Al(CH3)* + H* → Al* + CH4* on the Mo(321) surface
functional: rev-vdW-DF2
remark: this method puts whole depositions too far uphill
energy change of the surface reaction, each species adsorbed on its own: 0.41 eV

the reaction CH3CH2CH2C* → CH3CH2CHC* + H* on Ru(10-11)
functional: RPBE//rev-vdW-DF2
remark: not checked against measurements
energy change of the surface reaction, each species adsorbed on its own: 0.02 eV